Crystal, Space group, Case, experiment, Functional, Remark, Result
Br6 Ca1 Ge1, Fm-3m, -, -, MS2, doubtful, direction-averaged hole mass mh (harmonic mean) 1.434 mₑ
Br5 Hf1 I1 K2, I4mm, -, -, rev-vdW-DF2, -, median of the optical transition energies 6.996 eV
Ba2 Cd1 O3, I4/mmm, fixed Sr2CdO3 cell, -, vdW-DF-C09, -, incompressibility 161 GPa
Fe2 In1 Si1, P4/mmm, -, -, MS-B86bl, -, atomic volume 12.7 Å3/atom
Ge1 Li1 Rh1 Zr1, F-43m, -, -, r2SCAN, -, heat of formation -0.82 eV/atom
La4PdO7, C2/m, "+1% uniaxial strain along [001], other dimensions held", -, PET-OMAD-S (machine-learned potential), -, "strain energy per atom 0.843 meV/atom; σ (uniaxial, tension positive) 1.589 GPa"
Cd1 Pd1 Sr2, P4/mmm, -, -, PBEsol, -, frequency of the lowest Γ-point optical mode (negative values denote imaginary frequencies) 62.61 cm^-1
As1 Hg1 P1, I2_12_12_1, -, -, HSE06, -, calculated E_gap 0.00 eV
Co3 Nb1, Fm-3m, fixed NbCu3 cell, "unstrained Co3 Nb1 (C15, Fd-3m): saturation moment per atom 0.128 μB", HSE06, -, net spin moment 1.24 μB/atom
Ge1 Ti8, I4/mmm, -, -, PBEsol, -, atomic volume 16.1 Å3/atom
Ca1 Cu2 Sn2 Y1, P-3m1, -, -, PBEsol, -, incompressibility 61 GPa
As1 B6 P3 Sb2, P3m1, -, -, PET-MAD-S 1.6 (machine-learned potential), without LO-TO splitting, highest Γ-point phonon frequency 806 cm^-1
Al4 As1 B1 N4, R3m, P = 1 GPa, -, r2SCAN, -, average DOS within approximately ±0.2 eV of the Fermi level 0.073 states/eV per atom
Al4 Ni5 Ti3, Pmm2, -, -, MACE-MPA-0 (machine-learned potential), doubtful: it relaxed to a cell whose proportions differ from the given one's by over 8%, frequency of the lowest Γ-point optical mode (negative values denote imaginary frequencies) 49.18 cm^-1
Mg1 Se7 Te1 Zn7, P3m1, -, -, HSE06, -, heat of formation -0.89 eV/atom
In2AlGaSe6, R3m, +1.5% uniaxial strain along [11-20], -, rev-vdW-DF2, -, calculated E_gap 0.36 eV